DFT results

When a defect pair of substitutional sulfur and a monovacancy (S_C–V_C) in C (space group Fd-3m) (lowest-energy structure taken separately for each charge) is calculated with DD-r2SCAN, the relaxation volume of the defect with charge 0 is 1.1 Å^3, the strain derivative of the formation energy in charge state 0 under tensile biaxial strain in the (001) plane is -56 meV/%, the strain derivative of the defect formation energy for uniaxial stress along [110] (tensile strain positive), charge state 0, minimum over defect orientations is -195 meV/% and the dE_f/dε for uniaxial stress ∥ [110] (ε > 0 in tension, q = 0, max. over orientations) is 140 meV/%.